Simulation summary

compound, space group, system, method, result
D022 VAl3, I4/mmm, +4.5% shear strain between [100] and [001], rVV10, average DOS within approximately ±0.2 eV of the Fermi level 0.253 states/eV per atom; average electron speed at the Fermi level 1.975 10⁵ m/s; E(ε) − E(0) 9.876 meV per atom; shear stress 4.785 GPa
MnRuNiAl intermetallic, F-43m, -, DFT (PBEsol), average DOS within approximately ±0.2 eV of the Fermi level 0.665 states/eV per atom; average electron speed at the Fermi level 1.601 10⁵ m/s; spin polarization near the Fermi level 72.05 %; maximum local spin moment 3.108 μ_B
Ta2NbGe6, C222, -, r²SCAN+rVV10, average DOS within approximately ±0.2 eV of the Fermi level 0.377 states/eV per atom
TiP-type hafnium monophosphide, P63/mmc, -, HSE06 hybrid DFT, average DOS within approximately ±0.2 eV of the Fermi level 0.211 states/eV per atom
antiperovskite Ni3ZnC, -, ε_biax = +0.8% in the (001) plane, DFT (PBEsol), average DOS within approximately ±0.2 eV of the Fermi level 0.950 states/eV per atom; E(ε) − E(0) 1.793 meV per atom; half-trace of the in-plane stress tensor (compression negative) 3.400 GPa
Ba2Sr2Pd, P4/mmm, -, rSCAN, average DOS within approximately ±0.2 eV of the Fermi level 0.775 states/eV per atom
CrHfWN3 (chromium hafnium tungsten nitride), P3m1, in the unit cell of CrTiWN3, optB88-vdW, average DOS within approximately ±0.2 eV of the Fermi level 0.449 states/eV per atom
NiCuIn intermetallic, F-43m, in the unit cell of NiAuIn, WC, average DOS within approximately ±0.2 eV of the Fermi level 0.555 states/eV per atom; average electron speed at the Fermi level 6.720 10⁵ m/s; maximum local spin moment 0.000 μ_B
AuAgIn2O4 (gold silver indium oxide), P-6m2, pressure: 4 GPa, DFT (PBEsol), average DOS within approximately ±0.2 eV of the Fermi level 0.137 states/eV per atom
LaPtSn3 intermetallic, I4mm, -, HSE06 hybrid DFT, average DOS within approximately ±0.2 eV of the Fermi level 0.227 states/eV per atom
Sc2IrPd intermetallic, P4/mmm, -, HSE06 hybrid DFT, average DOS within approximately ±0.2 eV of the Fermi level 0.336 states/eV per atom; average electron speed at the Fermi level 7.226 10⁵ m/s; shear modulus (VRH average) 59.91 GPa; Hill Young's modulus E_H 157.9 GPa; stiffness matrix element C11 242.6 GPa; stiffness matrix element C12 78.43 GPa
GeSi4C, Cm, -, DFT-LDA, "average DOS within approximately ±0.2 eV of the Fermi level 0.068 states/eV per atom; shear modulus (VRH average) 79.96 GPa; Hill Young's modulus E_H 195.2 GPa; Poisson's ratio (Hill) 0.221; Vickers hardness H_V from an empirical formula 12.07 GPa; speed of sound (longitudinal, polycrystalline) 8.144 km/s"
PdPtSi2 (palladium platinum silicide), Pmn21, -, DFT (PBEsol), "average DOS within approximately ±0.2 eV of the Fermi level 0.260 states/eV per atom; shear modulus (VRH average) 75.13 GPa; Hill Young's modulus E_H 198.4 GPa; Poisson's ratio (Hill) 0.320; speed of sound (longitudinal, polycrystalline) 5.306 km/s; v_t (polycrystal) 2.729 km/s"
Ti3Nb3Au2 intermetallic, R32, -, HISS, average DOS within approximately ±0.2 eV of the Fermi level 0.472 states/eV per atom
La3N2 (lanthanum nitride), R-3m, in the unit cell of Y3N2, HSE06+D3(BJ), average DOS within approximately ±0.2 eV of the Fermi level 0.258 states/eV per atom
TiV2CN2, I4mm, -, HSE06 hybrid DFT, average DOS within approximately ±0.2 eV of the Fermi level 0.376 states/eV per atom